Simulation summary

compound & symmetry & case & method & remark & result & observed \\
\hline
In$_2$SnMoO$_8$ & Cmmm, No. 65 & (010) facet, 10.4 Å thick film & HSE06 & - & EA 5.66 eV & - \\
MAX-phase Ti$_2$AlN & - & Mo-for-Al substitution, 1-in-8 replacement & MACE-MPA-0 (machine-learned potential) & - & ΔE$_{sub}$ 0.91 eV & - \\
MgYAl & P6$_3$/mmc, No. 194 & - & r²SCAN & - & volume 22.9 Å³ per atom & - \\
CmO$_2$ & Fm-3m, No. 225 & - & r²SCAN & doubtful & electronic density of states near the Fermi level (within about 0.4 eV) 0.579 states/eV per atom; spin polarization near E$_F$ 100 % & - \\
Zn$_8$S$_5$Se$_3$ & R3m, No. 160 & neutral Se vacancy (site 3 of 3), 48-atom cell, μ$_i$ = μ$_i$(pure element) & LDA & doubtful: it includes the strain energy of another functional's geometry & formation enthalpy 3.83 eV & - \\
NaFe$_2$BiO$_6$ & R3, No. 146 & - & r²SCAN & - & cell length a 5.375 Å; cell parameter along the c axis 13.06 Å & - \\
Ca$_2$Y$_2$Au$_3$ & R-3m, No. 166 & - & r²SCAN & - & electronic density of states near the Fermi level (within about 0.4 eV) 0.698 states/eV per atom & - \\
LiNbO3-type LiTaO$_3$ & - & - & HSE06 & - & computed E$_{gap}$ 5.36 eV & band gap 4.7 eV \\
diamond cubic Si & - & (311) facet, slab thickness 6.6 Å, H-passivated & GW (G₀W₀@r²SCAN) & - & computed E$_{gap}$ 3.25 eV & bulk Si (Fd-3m): band gap 1.11 eV (298 K) \\
Hf$_2$MoZn$_2$ & Cmmm, No. 65 & (100) facet, 7.3 Å thick film & r²SCAN+SOC & doubtful & electronic density of states near the Fermi level (within about 0.2 eV) 1.005 states/eV per atom & - \\
Rb$_2$NbO$_3$F & I4mm, No. 107 & - & r²SCAN & doubtful & CBM effective mass 0.46 mₑ & - \\
AgAuS$_2$ & P2$_1$/c, No. 14 & neutral Au vacancy, 32-atom cell, μ$_i$ = μ$_i$(pure element) & r²SCAN+SOC & doubtful: it includes the strain energy of another functional's geometry & formation enthalpy 2.36 eV & - \\